Task: estimate the DFT-r2SCAN result for RbLi4Cu3F12 (Im-3).
Answer: interband ε2 (0.5 eV) 0.00, interband ε2 (0.75 eV) 0.00, interband ε2 (1 eV) 0.15, interband ε2 (1.25 eV) 0.16, interband ε2 (1.5 eV) 0.08 and interband ε2 (2 eV) 0.07

Task: estimate the DFT-r2SCAN result for ZrPd2 (I4/mmm).
Answer: interband ε2 (3 eV) 16 and interband ε2 (5 eV) 11

Task: estimate the DFT-r2SCAN result for NbMnFeGa (F-43m).
Answer: interband ε2 (3 eV) 18 and interband ε2 (5 eV) 12

Q: What does r2SCAN+rVV10 give for the platinum telluride PtTe₂ (P6₃mc)?
A: The interband ε2 (0.5 eV) is 11, the interband ε2 (0.75 eV) is 22, the interband ε2 (1 eV) is 28, the interband ε2 (1.25 eV) is 26, the interband ε2 (1.5 eV) is 32 and the interband ε2 (2 eV) is 23.

Task: estimate the DFT-r2SCAN result for the Sc-Ag-Sn compound Sc₄Ag₃Sn (P4/mmm).
Answer: interband ε2 (3 eV) 8.5 and interband ε2 (5 eV) 8.4

Task: estimate the DFT-r2SCAN result for ordered PtGe₀.₅Si₀.₅ (Pmc2₁).
Answer: interband ε2 (0.5 eV) 36, interband ε2 (0.75 eV) 26, interband ε2 (1 eV) 18, interband ε2 (1.25 eV) 14, interband ε2 (1.5 eV) 13 and interband ε2 (2 eV) 17

Task: estimate the DFT-r2SCAN result for HfPd4Zn2Ga (P4/mmm).
Answer: interband ε2 (0.5 eV) 51, interband ε2 (0.75 eV) 32, interband ε2 (1 eV) 19, interband ε2 (1.25 eV) 15, interband ε2 (1.5 eV) 14 and interband ε2 (2 eV) 11

Q: What does DFT-r2SCAN give for the Ca-Pd-Al compound Ca₂PdAl₁₂ (P4/nbm)?
A: The interband ε2 (0.5 eV) is 83, the interband ε2 (0.75 eV) is 49, the interband ε2 (1 eV) is 37, the interband ε2 (1.25 eV) is 30, the interband ε2 (1.5 eV) is 26 and the interband ε2 (2 eV) is 28.